According to transition-state theory on optB88-vdW//r²SCAN+rVV10, isopropoxodimethylaluminium adsorbed on a full inhibitor layer of (dimethylamino)trimethylsilane (bound by SiMe3(NMe2) + H* → SiC3H9* + C2H7N; 2.7 per nm²), less one molecule per cell, on amorphous Al₂O₃ with 7.2 OH/nm² (1.11 nm² cell) (remark: not checked against measurements; one patch of a glass that a learned potential made; the slab has a lower form; with estimated vibrations) has an Arrhenius E_des for intact molecular desorption at 250 °C of 2.37 eV, a lg(k_des/s⁻¹), molecular desorption, T = 150 °C of -7.6, a lg(k_des/s⁻¹), molecular desorption, T = 250 °C of -2.2 and a lg(k_des/s⁻¹), molecular desorption, T = 350 °C of 1.4.
At the transition-state theory on optB88-vdW//r²SCAN+rVV10 level, MoCl5 adsorbed on a full inhibitor layer of trimethoxy(propyl)silane (bound by Si(nPr)(OMe)3 → SiC5H13O2* + CH2O* + ½ H2; 2.0 per nm²) on clean Mo(110) (1.54 nm² cell) (remark: not checked against measurements; the adsorbed precursor is ionized, so this holds only at about one per cell; with estimated vibrations) shows an Arrhenius E_des for intact molecular desorption at 400 °C of 1.93 eV, a lg(k_des/s⁻¹), molecular desorption, T = 250 °C of -1.7, a lg(k_des/s⁻¹), molecular desorption, T = 400 °C of 2.4 and a lg(k_des/s⁻¹), molecular desorption, T = 550 °C of 5.0.
According to transition-state theory on rev-vdW-DF2//r²SCAN+rVV10, bis(cyclopentadienyl)ruthenium adsorbed on a full inhibitor layer of trimethoxy(propyl)silane (bound by Si(nPr)(OMe)3 + H* → SiC5H13O2* + CH4O; 2.8 per nm²), less one molecule per cell, on amorphous SiO₂ with 4.1 OH/nm² (1.45 nm² cell) (remark: not checked against measurements; one patch of a glass that a learned potential made; the slab has a lower form; with estimated vibrations) has an Arrhenius E_des for intact molecular desorption at 250 °C of 0.55 eV, a lg(k_des/s⁻¹), molecular desorption, T = 150 °C of 9.7, a lg(k_des/s⁻¹), molecular desorption, T = 250 °C of 11.0 and a lg(k_des/s⁻¹), molecular desorption, T = 350 °C of 11.8.
At the transition-state theory on rev-vdW-DF2//r²SCAN+rVV10 level, bis(ethylcyclopentadienyl)ruthenium adsorbed on a full inhibitor layer of 3-hexyne (bound by hexyne → C6H9* + ½ H2; 3.4 per nm²) on clean W(110) (1.48 nm² cell) (remark: not checked against measurements; with estimated vibrations) shows an Arrhenius E_des for intact molecular desorption at 250 °C of 0.56 eV, a lg(k_des/s⁻¹), molecular desorption, T = 150 °C of 11.5 and a lg(k_des/s⁻¹), molecular desorption, T = 250 °C of 12.9.